Within GGA-PBEsol, a (100) slab of PtRhScSn [I-4m2] (4.2 Å thick) is found to have a surface energy of 1.47 J/m².
Within HSE, a (110) slab of OSeZn2 [I-42d] (7.2 Å thick) is found to have a surface energy of 0.48 J/m².
A (100) slab of Ag2GaSr2 [C2/c] (5.0 Å thick) was studied in PET-MAD-S 1.6 (machine-learned potential), where its surface energy equals 0.62 J/m².
Within MACE-MPA-0 (machine-learned potential), the (010) surface of Zr8N2O [C2/m] (7.6 Å film) is found to have a surface energy of 1.87 J/m².
A (110) slab of Cu2NiPd3 [P4/mmm] (8.3 Å thick) was studied in LDA (remark: doubtful: it includes the strain energy of another functional's geometry), where its surface energy equals 2.00 J/m².
A (110) slab of AgAuGaSc [F-43m] (4.6 Å thick) was studied in PET-OMAD-S (machine-learned potential), where its surface energy equals 1.08 J/m².
A (110) slab of MnMoNbTa [F-43m] (4.4 Å thick) was studied in HSE (remark: doubtful: it includes the strain energy of another functional's geometry), where its surface energy equals 2.98 J/m².
Within PET-OMat-S+D3(BJ) (machine-learned potential), the (110) surface of HoVO4 [I41/amd] (7.5 Å film) is found to have a surface energy of 1.01 J/m².
Within vdW-DF3-opt1, a (110) slab of InMg3Pd2 [P4/mmm] (6.6 Å thick) (remark: doubtful: it includes the strain energy of another functional's geometry) is found to have a surface energy of 1.09 J/m².
A (10-11) slab of AlB2-type chromium diboride (7.7 Å thick) was studied in GGA-PBEsol, where its surface energy equals 1.56 J/m².
The (0001) surface of Ag8Cu [R-3] (20.8 Å film) was studied in HSE (remark: doubtful: it includes the strain energy of another functional's geometry), where its surface energy equals 0.76 J/m².
The (10-10) surface of Mg3Y2Au4 [P-3m1] (16.4 Å film) was studied in r2SCAN+D3(BJ) (remark: doubtful: the cells may differ in a second way, such as a distortion that only some of them made, so their differences needn't come from the stated change), where its surface energy equals 1.29 J/m².
Within r²SCAN, a (110) slab of Au5La4Y [P4/mmm] (5.2 Å thick) is found to have a surface energy of 0.84 J/m².
Within MS0, a (100) slab of AsAuTe [C2/m] (17.7 Å thick) (remark: doubtful: it includes the strain energy of another functional's geometry) is found to have a surface energy of 0.25 J/m².
The (110) surface of MgZr3Pt2PdAl2 [Amm2] (5.2 Å film) was studied in r2SCAN+SOC (remark: doubtful: it includes the strain energy of another functional's geometry), where its surface energy equals 1.87 J/m².
A (101) slab of Sn2V [I4/mcm] (6.2 Å thick) was studied in SevenNet-0 (machine-learned potential), where its surface energy equals 0.96 J/m².